scalar-relativistic r²SCAN gives the Mg–Al pair (neutral atoms, isolated) (different orbitals for different spins, lowest state found) a ⟨S^2⟩ at 1.4 Å separation of 3.75, a ⟨S^2⟩ at 1.5 Å separation of 3.75, a ⟨S^2⟩ at 1.6 Å separation of 3.75, a ⟨S^2⟩ at 1.8 Å separation of 3.76, a ⟨S^2⟩ at 2 Å separation of 3.76 and a ⟨S^2⟩ at 2.2 Å separation of 0.82.
scalar-relativistic r²SCAN gives an isolated pair of neutral Al and Mo atoms (lowest electronic state found, spin-unrestricted) a ⟨S^2⟩ at 0.2 Å separation of 0.75, a ⟨S^2⟩ at 0.25 Å separation of 0.75, a ⟨S^2⟩ at 0.3 Å separation of 0.75, a ⟨S^2⟩ at 0.35 Å separation of 0.75, a ⟨S^2⟩ at 0.4 Å separation of 0.75 and a ⟨S^2⟩ at 0.45 Å separation of 0.75.
scalar-relativistic r²SCAN gives the Na–Hg pair (neutral atoms, isolated) (different orbitals for different spins, lowest state found) a ⟨S^2⟩ at 0.6 Å separation of 0.76, a ⟨S^2⟩ at 0.7 Å separation of 0.76, a ⟨S^2⟩ at 0.8 Å separation of 3.75, a ⟨S^2⟩ at 0.9 Å separation of 3.76, a ⟨S^2⟩ at 1 Å separation of 3.76 and a ⟨S^2⟩ at 1.1 Å separation of 3.76.
scalar-relativistic r²SCAN gives an isolated pair of neutral O and Hf atoms (lowest electronic state found, spin-unrestricted) a ⟨S^2⟩ at 1.1 Å separation of 0.59, a ⟨S^2⟩ at 1.2 Å separation of 0.41, a ⟨S^2⟩ at 1.3 Å separation of 0.33, a ⟨S^2⟩ at 1.4 Å separation of 0.31 and a ⟨S^2⟩ at 1.5 Å separation of 0.34.
scalar-relativistic r²SCAN gives the Y–Pd pair (neutral atoms, isolated) (different orbitals for different spins, lowest state found) a ⟨S^2⟩ at 1.3 Å separation of 0.77, a ⟨S^2⟩ at 1.4 Å separation of 0.76, a ⟨S^2⟩ at 1.5 Å separation of 0.76, a ⟨S^2⟩ at 1.6 Å separation of 0.76, a ⟨S^2⟩ at 1.8 Å separation of 0.76 and a ⟨S^2⟩ at 2 Å separation of 0.77.
scalar-relativistic r²SCAN predicts that the K–Ir pair (neutral atoms, isolated) (different orbitals for different spins, lowest state found) has a ⟨S^2⟩ at 0.3 Å separation of 0.00, a ⟨S^2⟩ at 0.35 Å separation of 0.00, a ⟨S^2⟩ at 0.4 Å separation of 0.00, a ⟨S^2⟩ at 0.45 Å separation of 0.00, a ⟨S^2⟩ at 0.5 Å separation of 0.00 and a ⟨S^2⟩ at 0.6 Å separation of 0.00.
scalar-relativistic r²SCAN gives the O–Cr pair (neutral atoms, isolated) (different orbitals for different spins, lowest state found) a ⟨S^2⟩ at 0.9 Å separation of 2.00, a ⟨S^2⟩ at 1 Å separation of 2.01, a ⟨S^2⟩ at 1.1 Å separation of 2.01, a ⟨S^2⟩ at 1.2 Å separation of 6.01, a ⟨S^2⟩ at 1.3 Å separation of 6.02 and a ⟨S^2⟩ at 1.4 Å separation of 6.04.
scalar-relativistic r²SCAN predicts that the Ti–Y pair (neutral atoms, isolated) (different orbitals for different spins, lowest state found) has a ⟨S^2⟩ at 0.25 Å separation of 0.76, a ⟨S^2⟩ at 0.3 Å separation of 3.76, a ⟨S^2⟩ at 0.35 Å separation of 3.76, a ⟨S^2⟩ at 0.4 Å separation of 3.76, a ⟨S^2⟩ at 0.45 Å separation of 3.76 and a ⟨S^2⟩ at 0.5 Å separation of 0.77.
scalar-relativistic r²SCAN predicts that the Si–Ga pair (neutral atoms, isolated) (different orbitals for different spins, lowest state found) has a ⟨S^2⟩ at 1.8 Å separation of 0.76, a ⟨S^2⟩ at 2 Å separation of 3.75 and a ⟨S^2⟩ at 2.2 Å separation of 3.75.
scalar-relativistic r²SCAN predicts that the H–Cu pair (neutral atoms, isolated) (different orbitals for different spins, lowest state found) has a ⟨S^2⟩ at 1.2 Å separation of 0.00.
scalar-relativistic r²SCAN gives the Al–Sn pair (neutral atoms, isolated) (different orbitals for different spins, lowest state found) a ⟨S^2⟩ at 2 Å separation of 0.78, a ⟨S^2⟩ at 2.2 Å separation of 3.75 and a ⟨S^2⟩ at 2.4 Å separation of 3.75.
scalar-relativistic r²SCAN gives an isolated pair of neutral Pd atoms (lowest electronic state found, spin-unrestricted) a ⟨S^2⟩ at 0.35 Å separation of 6.03, a ⟨S^2⟩ at 0.4 Å separation of 6.02, a ⟨S^2⟩ at 0.45 Å separation of 12.03, a ⟨S^2⟩ at 0.5 Å separation of 6.03, a ⟨S^2⟩ at 0.6 Å separation of 0.42 and a ⟨S^2⟩ at 0.7 Å separation of 0.00.
scalar-relativistic r²SCAN predicts that the Ne–Ba pair (neutral atoms, isolated) (different orbitals for different spins, lowest state found) has a ⟨S^2⟩ at 0.2 Å separation of 0.00, a ⟨S^2⟩ at 0.25 Å separation of 0.00, a ⟨S^2⟩ at 0.3 Å separation of 0.00, a ⟨S^2⟩ at 0.4 Å separation of 2.03, a ⟨S^2⟩ at 0.45 Å separation of 6.01 and a ⟨S^2⟩ at 0.5 Å separation of 6.01.
scalar-relativistic r²SCAN gives the Li–Cd pair (neutral atoms, isolated) (different orbitals for different spins, lowest state found) a ⟨S^2⟩ at 1.4 Å separation of 0.76, a ⟨S^2⟩ at 1.5 Å separation of 0.76, a ⟨S^2⟩ at 1.6 Å separation of 0.76, a ⟨S^2⟩ at 1.8 Å separation of 0.76, a ⟨S^2⟩ at 2 Å separation of 0.76 and a ⟨S^2⟩ at 2.2 Å separation of 0.76.
scalar-relativistic r²SCAN predicts that the Rh–Ag pair (neutral atoms, isolated) (different orbitals for different spins, lowest state found) has a ⟨S^2⟩ at 0.8 Å separation of 2.01, a ⟨S^2⟩ at 0.9 Å separation of 2.01, a ⟨S^2⟩ at 1 Å separation of 2.02, a ⟨S^2⟩ at 1.1 Å separation of 6.01, a ⟨S^2⟩ at 1.2 Å separation of 2.65 and a ⟨S^2⟩ at 1.3 Å separation of 2.12.
scalar-relativistic r²SCAN gives the Y–Xe pair (neutral atoms, isolated) (different orbitals for different spins, lowest state found) a ⟨S^2⟩ at 0.35 Å separation of 3.76, a ⟨S^2⟩ at 0.4 Å separation of 0.76, a ⟨S^2⟩ at 0.45 Å separation of 0.76, a ⟨S^2⟩ at 0.5 Å separation of 3.89, a ⟨S^2⟩ at 0.6 Å separation of 0.77 and a ⟨S^2⟩ at 0.7 Å separation of 0.76.
scalar-relativistic r²SCAN predicts that the Br–Ta pair (neutral atoms, isolated) (different orbitals for different spins, lowest state found) has a ⟨S^2⟩ at 0.35 Å separation of 0.00, a ⟨S^2⟩ at 0.4 Å separation of 2.01, a ⟨S^2⟩ at 0.45 Å separation of 2.00, a ⟨S^2⟩ at 0.5 Å separation of 0.00, a ⟨S^2⟩ at 0.6 Å separation of 0.00 and a ⟨S^2⟩ at 0.7 Å separation of 0.00.
scalar-relativistic r²SCAN gives an isolated pair of neutral Ca and Tl atoms (lowest electronic state found, spin-unrestricted) a ⟨S^2⟩ at 0.7 Å separation of 3.76, a ⟨S^2⟩ at 0.8 Å separation of 3.76, a ⟨S^2⟩ at 0.9 Å separation of 0.76, a ⟨S^2⟩ at 1 Å separation of 0.76, a ⟨S^2⟩ at 1.1 Å separation of 0.76 and a ⟨S^2⟩ at 1.2 Å separation of 0.76.
scalar-relativistic r²SCAN gives the Mg–Kr pair (neutral atoms, isolated) (different orbitals for different spins, lowest state found) a ⟨S^2⟩ at 0.5 Å separation of 1.00, a ⟨S^2⟩ at 0.6 Å separation of 1.00, a ⟨S^2⟩ at 0.7 Å separation of 2.00, a ⟨S^2⟩ at 0.8 Å separation of 0.00, a ⟨S^2⟩ at 0.9 Å separation of 0.00 and a ⟨S^2⟩ at 1 Å separation of 0.00.
scalar-relativistic r²SCAN predicts that the N–Ta pair (neutral atoms, isolated) (different orbitals for different spins, lowest state found) has a ⟨S^2⟩ at 1.1 Å separation of 2.01, a ⟨S^2⟩ at 1.2 Å separation of 2.01, a ⟨S^2⟩ at 1.3 Å separation of 0.80, a ⟨S^2⟩ at 1.4 Å separation of 0.77 and a ⟨S^2⟩ at 1.5 Å separation of 0.76.
scalar-relativistic r²SCAN predicts that the Ne–Cu pair (neutral atoms, isolated) (different orbitals for different spins, lowest state found) has a ⟨S^2⟩ at 0.45 Å separation of 0.76, a ⟨S^2⟩ at 0.5 Å separation of 0.76, a ⟨S^2⟩ at 0.6 Å separation of 0.75, a ⟨S^2⟩ at 0.7 Å separation of 0.75, a ⟨S^2⟩ at 0.8 Å separation of 0.75 and a ⟨S^2⟩ at 0.9 Å separation of 0.75.
scalar-relativistic r²SCAN predicts that the Cr–Mo pair (neutral atoms, isolated) (different orbitals for different spins, lowest state found) has a ⟨S^2⟩ at 1.2 Å separation of 0.21, a ⟨S^2⟩ at 1.3 Å separation of 0.27, a ⟨S^2⟩ at 1.4 Å separation of 0.26, a ⟨S^2⟩ at 1.5 Å separation of 0.22, a ⟨S^2⟩ at 1.6 Å separation of 0.70 and a ⟨S^2⟩ at 1.8 Å separation of 2.13.
scalar-relativistic r²SCAN predicts that the Ti–Bi pair (neutral atoms, isolated) (different orbitals for different spins, lowest state found) has a ⟨S^2⟩ at 1.3 Å separation of 3.79, a ⟨S^2⟩ at 1.4 Å separation of 3.79, a ⟨S^2⟩ at 1.5 Å separation of 3.79, a ⟨S^2⟩ at 1.6 Å separation of 3.78, a ⟨S^2⟩ at 1.8 Å separation of 3.79 and a ⟨S^2⟩ at 2 Å separation of 3.82.
scalar-relativistic r²SCAN gives the B–Sr pair (neutral atoms, isolated) (different orbitals for different spins, lowest state found) a ⟨S^2⟩ at 1.5 Å separation of 0.77, a ⟨S^2⟩ at 1.6 Å separation of 0.77, a ⟨S^2⟩ at 1.8 Å separation of 3.76, a ⟨S^2⟩ at 2 Å separation of 3.76 and a ⟨S^2⟩ at 2.2 Å separation of 3.76.